Computed values

1. AlEt3 adsorbed on fluorinated bixbyite Y2O3(111), with 3.1 bridging F per nm², intact molecule, surface coverage 0.52 nm^-2: HSE06-D3//r²SCAN+rVV10 (remark: not checked against measurements; counts from the monomer, though the vapour can be largely dimers) adsorption energy, negative when adsorption is favourable -2.90 eV
2. zinc-blende BN, substitutional cobalt on the boron site, total magnetic moment 2 μB for q = 0 and 3 μB for q = -1: HISS (remark: such values missed their lab check) lattice relaxation energy in charge state 0, starting from the relaxed structure of charge state -1 0.56 eV, Huang-Rhys parameter for charge state 0, from the relaxed geometry of charge state -1 5.7, effective phonon frequency ħΩ for charge state 0 in the 0/-1 configuration coordinate diagram 86 meV, lattice relaxation energy in charge state -1, starting from the relaxed structure of charge state 0 0.61 eV, Huang-Rhys parameter for charge state -1, from the relaxed geometry of charge state 0 6.0, effective phonon frequency ħΩ for charge state -1 in the 0/-1 configuration coordinate diagram 89 meV
3. perovskite BaTiO3 with 1 Ti replaced by Ta and 1 O by N in a supercell of 8 formula units, zero-stress geometry with Cm symmetry, lowest-energy atomic arrangement found, axes chosen so that a_pc ≤ b_pc ≤ c_pc: r²SCAN+rVV10 (remark: not checked against measurements) a 4.007 Å, lattice parameter b 4.007 Å, c 4.050 Å, V/f.u. 65.01 Å³, mean angle subtended at a shared anion by adjacent octahedral cations 172.5 °, max. cell-angle deviation from 90° 0.1 °
4. added In atom in a-WN, initial guess: largest voids, structure relaxed, mean across sites: RPBE on r²SCAN geometries (remark: the same calculation in r2SCAN missed its lab check; a learned potential made the glass; the glass settled further at some sites; an estimate, as the glass settled further at some sites; other atoms move most in some hops; single hops understate the barrier to diffusion) E_sol at the TS of the minimum-barrier hop (vs. bulk In) 4.24 eV
5. Rh(C2H4)2Cp adsorbed on Rh(100): r²SCAN+rVV10//rev-vdW-DF2 (remark: the same calculation in rev-vdW-DF2 missed its lab check on binding energies; an adsorbate's ring lies on the surface, and has nearly left its metal; some starts fell apart, so it may be short-lived) ΔG_ads (harmonic approximation, 200 °C, 10 Pa) -2.80 eV, ΔG_ads (harmonic approximation, 300 °C, 10 Pa) -2.52 eV, ΔG_ads (harmonic approximation, 400 °C, 10 Pa) -2.23 eV
6. V_N near the interfaces of Si3N4 on polar-terminated GaN, depth 2.2 Å in a-Si3N4 from interface 2 with the N face (000-1) of GaN, site with 3 Si neighbours: DFT (r2SCAN) (remark: one site in one model; a metastable level in HSE06; a nearby site is lower; a lower state of another sort isn't counted; its rebonding leaves an atom further out short of a bond; not converged with the cell's size; the same calculation in HSE06 missed its lab check) ε(+3/+2) − E_VBM, GaN 1.07 eV
7. zincblende ZnO with 16.7% Ca cation substitution, cell and ions relaxed to zero stress, single Zn40Ca8O48 SQS cell: r²SCAN+rVV10 ECN(Zn) 4.0, average first-shell bond length of Zn 1.973 Å, ECN(Ca) 4.0, average first-shell bond length of Ca 2.202 Å, ECN(O) 3.8, average first-shell bond length of O 1.994 Å
8. 4H-SiC, defect pair of substitutional magnesium on the silicon site and substitutional aluminum on the silicon site, ground-state configuration in each charge state: hybrid DFT (HSE06) (remark: the spin is unsure; the pair may not be bound; its two charges lie on unlike sites or axes; not checked against measurements) thermodynamic transition level ε(-1/-2) relative to the valence band maximum at a hydrostatic volumetric strain of -1.5% 1.057 eV, thermodynamic transition level ε(-1/-2) relative to the valence band maximum at a hydrostatic volumetric strain of +1.5% 1.041 eV, (-1/-2) charge transition level above the VBM at -2% biaxial strain in the (001) plane 0.942 eV, (-1/-2) charge transition level above the VBM at +2% biaxial strain in the (001) plane 0.965 eV, (-1/-2) charge transition level above the VBM at -1% strain under uniaxial stress along [100], most favorable defect orientation 0.985 eV, (-1/-2) charge transition level above the VBM at +1% strain under uniaxial stress along [100], most favorable defect orientation 1.025 eV
9. a-InGaZnO (In:Ga:Zn = 2:1:3), O atom (bonded to 2 In and 1 Zn; 3.33 Å from the defect) at an O vacancy holding two H (charge +2; as one H on metal and a hydroxyl; the missing O was bonded to 3 In and 1 Zn; nearest metals In at 2.1 Å, In at 2.1 Å, Zn at 2.5 Å, In at 2.6 Å and Zn at 3.2 Å): HSE06 on r²SCAN geometries (remark: such values missed their lab check; a learned potential made the glass) ¹⁷O quadrupole coupling constant (C_Q) 3.37 MHz
10. aqueous-phase [Ru(C5H7O2)(OH)(H2O)3], octahedral, singlet, ligand bound by 2 carbonyl O; ligand, in any protonation state: acetylacetonate: ωB97M-V/SMD//B3LYP-D4 with no outer waters highest occupied molecular orbital (HOMO) energy -7.088 eV, lowest virtual orbital energy ε_L (possibly a diffuse state) 0.650 eV, continuum solvation energy -133.5 kJ/mol, magnitude of the dipole moment 6.96 D
11. monoclinic HfO2 (space group P21/c), interstitial tungsten atom, ground-state configuration in each charge state: DFT (r2SCAN) (remark: the spin is unsure; not checked against measurements) (0/+) CTL above the VBM 3.62 eV, d(E_T − E_V)/dp, +1/0 level -27 meV/GPa, pressure coefficient of the energy separation from the (+1/0) level up to the CBM 32 meV/GPa
12. α-cristobalite SiO2 (101) slab, NH2 coverage 4.9 nm⁻², etch step (*O)3SiF + HF(g) → (*O)2SiF2 + *OH (HF breaking the Si-O back bond, with a neighbouring group of the surface as the proton's relay), 1.63 nm² surface cell: rev-vdW-DF2//r²SCAN+rVV10 (remark: not checked against measurements; the surface is metastable, as it has a lower form) energy of adsorption before reaction (negative = favourable) -0.64 eV, reaction energy from separated reactants to product -0.27 eV, product energy relative to the separated reactants at the best site found -0.42 eV
13. β-Si3N4 (0001) surface without adsorbates, N atom (bonded to H, C and Si, and to Si of the surface; donating an H bond to N; N-C 1.51 Å, N-Si 2.17 Å, N-surface Si 1.74 Å) of intact adsorbed SiH2(NHtBu)2, adsorbate coverage of 0.67 per nm²: PBEsol ΔSCF on r²SCAN+rVV10 geometries (remark: its lab check passed, but had no case like this; the surface is metastable, as it has a lower form; partly dissociated, with a bond stretched by over 18%; at best metastable, as a reacted form is lower) N 1s BE (vs. E_vac of the adsorbate-free surface, one-point calibration to experiment) 403.97 eV, N 1s binding energy shift relative to the substrate peak 1.16 eV
14. a-Ga-Zn-O (cation ratio Ga:Zn = 5:1), Ga atom (bonded to 4 O; 2.44 Å from the defect) at interstitial H (charge +1; as a hydroxyl; nearest metals Ga at 2.4 Å, Ga at 2.4 Å, Ga at 2.5 Å, Ga at 2.9 Å and Zn at 3.1 Å): LAK on r²SCAN geometries (remark: such values missed their lab check; a learned potential made the glass) NQCC C_Q for Ga-71 -36.2 MHz
15. subsurface interstitial N under the Ru(10-11) surface, 1.5 N atoms/nm², most stable site up to 2.15 Å deep: rev-vdW-DF2 largest atomic displacement in the host lattice 0.53 Å, host deformation energy 1.64 eV
16. carbon substituting for hafnium near the interface of amorphous HfO2 on amorphous SiO2, distance to interface 2 = 0.1 Å, in a-SiO2, O coordination number 7: hybrid DFT (HSE06) (remark: one site in one model; this method missed its lab check) Fermi-contact term A_iso for O-17, atom of highest spin density, q = +1 -47.6 MHz
17. alpha-Al2O3, defect pair of the oxygen vacancy and substitutional carbon on the oxygen site, charge -1, C1 symmetry, local vibrational mode: the 2nd highest of 2: DFT (r2SCAN) (remark: its lab check passed, but had no case like this; may lie within the host's longitudinal optical band) harmonic frequency 913 cm⁻¹, ω_harm (¹²C → ¹³C at the defect's C) 890 cm⁻¹
18. zirconium oxide ZrO2 (space group P42/nmc), tetragonal phase, pulled along [110] with every other stress component zero: RPBE (remark: past the first instability in r2SCAN) true stress at 20% elongation 53.4 GPa, true stress at 22.5% elongation 57.6 GPa, true stress at 25% elongation 61.5 GPa, true stress at 27.5% elongation 64.7 GPa, true stress at 30% elongation 67.9 GPa, true stress at 32.5% elongation 70.0 GPa
19. a-In-Zn-O (cation ratio In:Zn = 1:2), In atom (bonded to 5 O and 1 H; to 5 O without the defect; 2.17 Å from the defect) at interstitial H (charge -1; as H on metal; nearest metals Zn at 1.6 Å, Zn at 1.9 Å, In at 2.2 Å, Zn at 3.0 Å and In at 3.4 Å): HSE06 on r²SCAN geometries (remark: such values missed their lab check, which had only other elements; a learned potential made the glass; usually not the lowest form at this charge) quadrupole coupling constant C_Q of ¹¹⁵In 152 MHz
20. Al(CH3)3 on the Al-terminated (110) surface of γ-TiAl bearing 6.6 I atoms per nm², surface cell area 1.37 nm²: rev-vdW-DF2 (remark: the surface itself rearranges; may include a further rebuilding of the surface) q_Bader(ads) -0.05 e, change in surface work function after adsorption 0.23 eV, ω_max of the adsorbate (harmonic) 3005 cm⁻¹
21. hexagonal La2O3 (space group P-3m1), Si on La's site next to Sr on La's site, charge +1, spin 1/2, about C1 symmetry, nucleus: Si with 4 O at 1.65 to 1.67 Å, part of the defect, 3.4 Å from the atom with the most spin: r²SCAN on HSE06 geometries (remark: a lower, rearranged state exists) Voronoi spin population of the atom 0.000 electrons
22. the aqueous equilibrium [NbO(C3H2O4)(OH)(H2O)2] + C3H4O4 ⇌ [NbO(C3H2O4)(C3H3O4)(H2O)2] + H2O, ligand, in any protonation state: malonate: r²SCAN-D4/SMD//B3LYP-D4 with no outer waters (remark: not checked against measurements, and ωB97M-V/SMD's mean absolute error on binding constants is 9.3 log units) decimal logarithm of the equilibrium constant K at 25 °C 1.5
23. NbI5* dissociation into NbI4* and I* on Si-terminated NbSi2(10-12) with 9.8 preadsorbed H atoms per nm², surface cell area 1.53 nm²: RPBE//rev-vdW-DF2 (remark: the surface itself rearranges; the layer rearranges into a higher form than its reference, and a lower one may exist) activation energy from the adsorbed reactant 0.14 eV, transition-state destabilization relative to the clean surface, both energies referenced to the gas (positive = less stable) 1.35 eV
24. tungsten carbide WC (space group P-6m2), randomly distributed substitutional Cu on W sites, 6% of W sites, equivalent to 2.9 per 100 total lattice sites: r²SCAN on PBEsol geometries approximate relative contribution of tungsten to the PDOS at E_F 76 %, approximate relative contribution of carbon to the PDOS at E_F 17 %, approximate relative contribution of copper to the PDOS at E_F 6 %
25. uncovered β-Ga2O3 (010) surface, ordered monolayer of the thiol C6H6S (R-SH → RS* + H*, R = phenyl, H* on a surface anion), 2.91 × 10¹⁴ molecules/cm², 2 per cell: optB88-vdW on rev-vdW-DF2 geometries (remark: not checked against measurements; the uncoated surface has a lower, rebuilt form) reaction energy per molecule relative to the uncoated surface and gas-phase molecules (negative = favorable) -2.64 eV
26. polar orthorhombic (Pca2_1) ZrO2, Ca on 3.12% of cation sites, compensating O vacancies on 1.56% of O sites, uncompensated O vacancies on 3.12% of O sites, zero stress, single Zr31CaO61 SQS, homogeneous polarization switching via the tetragonal phase: DFT-LDA (remark: not checked against measurements) polarization switching barrier 31.8 meV per formula unit, ΔE(reversed − initial), same dopant site occupancy 20.4 meV per formula unit, spontaneous polarisation along c, taken as half the switched charge 50.1 μC/cm²
27. Ru(CO)5(ads) → Ru(CO)4(ads) + CO(ads) on RuAl(100) (Al termination, H precoverage 16.1 nm⁻²), surface cell area 1.61 nm²: r²SCAN+rVV10//rev-vdW-DF2 (remark: the same calculation in rev-vdW-DF2 missed its lab check on clean surfaces' barriers) activation energy from the adsorbed reactant 1.20 eV, transition-state destabilization relative to the clean surface, both energies referenced to the gas (positive = less stable) -0.16 eV
28. w-AlN, defect pair of the aluminum vacancy and substitutional silicon on the aluminum site, charge -2, C1 symmetry, local vibrational mode: the only one, mainly a stretch of N-Si: HSE06 at r²SCAN's lattice harmonic frequency 995 cm⁻¹
29. dangling-bond center Ga2Al≡As• near the interface between Al2O3 and an As-terminated GaAs(001) substrate, 1.0 Å into the GaAs from interface 2, the lower As-terminated (001) face of GaAs against Al2O3, total charge +1, reaction: among the atoms of As-H, a step that breaks As-H and forms As-H and As-As: hybrid DFT (HSE06) (remark: one path at one site in one model; the atom ends bonded to another, not bare; not checked against measurements) energy of the final state relative to the neutral passivated site alone and a hole at the valence-band edge of GaAs -0.54 eV
30. ferroelectric orthorhombic (Pca2_1) Hf0.5Zr0.5O2(001) sandwiched between RuAl(110) electrodes under short-circuit conditions, 8 cation monolayers, ordered alloy, CsCl-type RuAl adapted to the film's in-plane lattice, sharp single-domain model, polarization taken relative to cubic fluorite, top interface with 1/2 additional F per outermost cation, polarization pointing from the top interface toward the bottom: LDA on r²SCAN+rVV10 geometries (remark: the same calculation in HSE06 missed its lab check) conduction-band offset from the electrode Fermi level (P away from the interface) 1.25 eV, electron injection barrier at the electrode to which the polarization points 1.42 eV, hole Schottky barrier height with polarization pointing away from the interface 2.74 eV, p-type Schottky barrier with polarisation pointing towards the interface 2.58 eV
31. single Mo adatom on Al(111) with Ta in a quarter of its top layer: transition-state theory on RPBE with r²SCAN+rVV10's prefactor (remark: not checked against measurements; the added element's arrangement is assumed) rate constant k_hop(25 °C) per path, easiest direction 9.1e-07 s⁻¹, rate constant k_hop(100 °C) per path, easiest direction 0.0061 s⁻¹, rate constant k_hop(250 °C) per path, easiest direction 140 s⁻¹, rate constant k_hop(400 °C) per path, easiest direction 37000 s⁻¹
32. bixbyite In2O3 (space group Ia-3), Cr on In's site, charge +2, spin 1/2, on the In site with 6 O at a mean 2.19 Å, about C2 symmetry, nucleus: In with 6 O at 2.09 to 2.37 Å, 3.86 Å from the atom with the most spin, mean of 2 alike: DD-PBE0 on HSE06 geometries (remark: the isotropic part lacks core polarization) ¹¹⁵In isotropic hyperfine constant 27.4 MHz, b(¹¹⁵In) (A∥ = a + 2b) 0.58 MHz